We ran PBEsol on Hf₃Cu₂Al₇ (R3̄m) and found that its average DOS within approximately ±0.4 eV of the Fermi level is 0.359 states/eV per atom, its polycrystalline shear modulus in the Voigt-Reuss-Hill approximation is 86.84 GPa, its Young's modulus E in the Hill approximation is 212.0 GPa, its c11 is 236.1 GPa, its c12 is 60.75 GPa and its c13 is 74.93 GPa.
When Ru₄IrCo₅ (P3m1) is calculated with r²SCAN, the average DOS within approximately ±0.4 eV of the Fermi level is 0.917 states/eV per atom, the spin polarisation in the vicinity of the Fermi level is -33.78 % and the max. atomic spin moment m_s is 1.885 μ_B.
When the point defect Mo_Nb in WC-type niobium nitride (P6̄m2) (with 25% molybdenum) is calculated with HSE06, the average DOS within approximately ±0.4 eV of the Fermi level is 0.203 states/eV per atom.
When the point defect Cd_Na in NaInGe (F4̄3m) (substituted fraction x = 1/8) is calculated with LDA, the average DOS within approximately ±0.4 eV of the Fermi level is 0.184 states/eV per atom.
When the point defect Bᵢ× in YCuSi (Pmmm) (calculated in a cell of 24 atoms) is calculated with MS-B86bl, the average DOS within approximately ±0.4 eV of the Fermi level is 0.459 states/eV per atom.
When the point defect Sbᵢ× in MgLa₂Ni₃Sb₄ (P4̄m2) (calculated in a cell of 30 atoms) is calculated with LDA, the average DOS within approximately ±0.4 eV of the Fermi level is 0.447 states/eV per atom.
When the point defect V_Mg× (next to 3 Ag, 1 Ga and 10 Mg) in Mg₆Ag₂Ga (P3̄m1) (calculated in a cell of 36 atoms) is calculated with LDA, the average DOS within approximately ±0.4 eV of the Fermi level is 0.297 states/eV per atom.
When CaPdSn (P31m) is calculated with SOGGA, the average DOS within approximately ±0.4 eV of the Fermi level is 0.495 states/eV per atom.